First-principles data

CF3C(O)CC(CF3)O adsorbed on Rh(111) by rev-vdW-DF2 => d_min(O–Rh), adsorbate O to surface Rh 2.07 angstrom, d_min(C–Rh), adsorbate C to surface Rh 2.13 angstrom, intramolecular O–C bond length of the adsorbed species 1.27 angstrom, longest intra-adsorbate C-C bond length 1.55 angstrom, maximum C–F bond distance in the adsorbate 1.36 angstrom